NH₂/NH-terminated amorphous Si₃N₄ (4.3 NH₂/nm², 4.3 NH/nm²), tetrakis(dimethylamido)molybdenum adsorbed on a full inhibitor layer of acetylacetone (enol) (bound by Hacac + NH2* → C5H7O2* + NH3; 3.4 per nm²), in-plane cell area 1.16 nm² | transition-state theory on r2SCAN+rVV10 (remark: not checked against measurements; one patch of a glass that a learned potential made; the slab has a lower form; with estimated vibrations) | molecular desorption activation energy from the local Arrhenius slope at 250 °C 0.91 eV | log10 of the pre-exponential for desorption of the adsorbed molecule without reaction, in s⁻¹, at 250 °C 19.8 | base-10 logarithm of the rate constant for desorption of the intact molecule in s⁻¹ at 150 °C 8.9 | base-10 logarithm of the rate constant for desorption of the intact molecule in s⁻¹ at 250 °C 11.0 | base-10 logarithm of the rate constant for desorption of the intact molecule in s⁻¹ at 350 °C 12.4
reduced-density amorphous InGaZnO₄ (ρ = 4.75 g cm⁻³), In atom (bonded to 5 O; 2.52 Å from the defect) at an O vacancy holding two H (charge 0; as two H on metals; the missing O was bonded to 1 In and 3 Zn; nearest metals Zn at 1.9 Å, In at 2.0 Å, Zn at 2.1 Å, Zn at 2.9 Å and Zn at 3.1 Å) | HSE06 on r2SCAN geometries (remark: such values missed their lab check, which had only other elements; a learned potential made the glass) | C_Q (e²qQ/h) of ¹¹⁵In -99 MHz
surface decomposition of SiH₂I* to SiH₂* + I* on the Si termination of tetragonal-phase WSi₂(112) | optB88-vdW//rev-vdW-DF2 (remark: the same calculation in rev-vdW-DF2 missed its lab check; no saddle, as the path falls straight to the products) | peak energy of the proposed reaction pathway with respect to the adsorbed reactant 0.19 eV
fifth transition state in the aqueous cleavage of the Si-N bond of Si(NH2)F2-NHSiH3 (a cluster model of silicon nitride) by acid hydrolysis with H3O⁺, 3 further explicit waters, etchant at 1 mol/L, associative path; at this point: Si-N breaks and H transfer | ωB97M-V/SMD//B3LYP-D4 | WBI of the Si–N bond to the leaving group 0.05 | IAO charge on the central Si atom 1.96 e | IAO partial charge of the leaving nitrogen atom -1.02 e
gas-phase reaction [ZnCl(NEt2)]2 → 2 ZnCl(NEt2) | ωB97M-V//PBE0-D3(BJ) (remark: not checked against measurements; unsure, as CCSD(T) disagrees) | dissociation enthalpy at 298 K 167.0 kJ mol⁻¹ | reaction Gibbs free energy at 298 K and 1 bar 108 kJ mol⁻¹ | reaction Gibbs free energy at 500 K and 1 bar 67 kJ mol⁻¹ | reaction Gibbs free energy at 700 K and 1 bar 26 kJ mol⁻¹
disordered A1 (fcc) phase of Cu₀.₇₅Pd₀.₂₅ | r²SCAN | mean Bader charge per Pd atom -0.30 e | mean Bader charge per Cu atom 0.10 e
slab model of the orthorhombic Pca21 HfO₂ (101) surface (free-standing, 8 cation layers), polar c axis, Cl⁻ adsorption on the positive face and H⁺ adsorption on the negative face, 1 of each per 36 Å² surface cell | r2SCAN+rVV10 (remark: not checked against measurements; sensitive to the arrangement of H; the k-mesh can miss a band edge) | ionization energy (IE) of the surface toward which the polarization points 7.34 eV | IP (P⁻ surface) 5.95 eV | electron affinity of the positive polar surface 3.02 eV | P− surface electron affinity 1.64 eV | computed E_g (counting any surface states) 4.3 eV
gaseous RuH(SiHCl2)(chd)(CO)2, chd: 1,3-cyclohexadiene | ωB97X-D3(BJ) (remark: a species has a lower, rearranged form) | magnitude of the dipole moment 5.16 D
wurtzite GaN doped with 8.33% B on the cation sites, film orientation (0001), -2% biaxial strain, Ga₄₄B₄N₄₈ simulation cell, one quasi-random structure | r²SCAN (remark: not checked against measurements) | electromechanical coupling factor kt² 0.0 %
scission of surface-bound CCCHCHCCC into surface-bound CCHCHCC and C2 on Mo(110) | RPBE//rev-vdW-DF2 (remark: not checked against measurements) | reaction energy E_rxn, non-interacting separate adsorbates -0.58 eV
CN overlayer on tetragonal MoSi₂(112) with Si termination, slab cell with a surface area of 1.24 nm² | rev-vdW-DF2 (remark: not checked against measurements; the surface itself rearranges; may be far too high, as forms that rebuild the surface were set aside) | mean formation energy per adsorbate at 11.3 per nm², referenced to CH₄(g), NH₃(g) and H₂(g) 2.81 eV
W [Im-3m, No. 229], H in an interstitial site at the mixed dislocation with b = (1/2)⟨111⟩ and a 71° angle between line and Burgers vector, slip vector 1/2⟨111⟩ on (110), line sense along ⟨111⟩, one defect per 8.2 Å of dislocation length | RPBE on PBEsol geometries (remark: the same calculation in r2SCAN missed its lab check) | defect–dislocation binding energy, positive for attraction 0.84 eV
the gas-phase ion-pair formation e⁻ + Hf(MeCp)2Me → Hf(MeCp)2⁺ + CH3⁻ + e⁻ | r2SCAN-D4//ωB97X-D3(BJ) (remark: not checked against measurements) | thermochemical threshold at 0 K 8.40 eV
pristine TiN(100), tetrakis(dimethylamido)molybdenum adsorbed on a full inhibitor layer of butanethiol (bound by BuSH → C4H9S* + ½ H2; 5.6 per nm²), less one molecule per cell,, in-plane cell area 1.78 nm² | r2SCAN+rVV10 (remark: its electronic state is in doubt; the reference layer relaxed to a lower form) | shortest H(molecule)–H(inhibitor) distance 2.12 Å | height of the precursor Mo atom above the topmost heavy atom of the undisturbed layer 3.3 Å | net Bader charge of the adsorbed molecule 0.27 e
slab model of the orthorhombic Pca21 ZrO₂ (011) surface (free-standing, 8 cation layers), P ∥ c, 5 H₂O(ads) per face, 38 Å² cell | r2SCAN+rVV10 (remark: not checked against measurements; includes the effect of the field from its faces' net charge) | surface excess energy per unit area relative to the parent crystal and gaseous H₂O at 0 K, averaged over both sides -0.648 J/m2 | energy with respect to the bulk monoclinic (P21/c) phase and isolated H₂O at 0 K -156.4 meV per cation
tetragonal (P42/nmc) ZrO2 with Ti on 12.5% of the cation sites, clamped to the polar phase's (001) plane at -2% biaxial strain, in its own lowest orientation, one quasi-random Zr28Ti4O64 cell | r²SCAN (remark: the same calculation in r2SCAN+rVV10 missed its lab check; the tetragonal cell is distorted, and is tetragonal only on average) | mean static relative permittivity at constant strain 46.2 | static permittivity normal to the film at fixed strain, with its fourfold axis in the film's plane 67.4 | lowest principal low-frequency permittivity at constant strain, electronic plus ionic 19.3 | middle principal static relative permittivity at fixed strain 50.0 | highest principal static relative permittivity at constant strain 69.3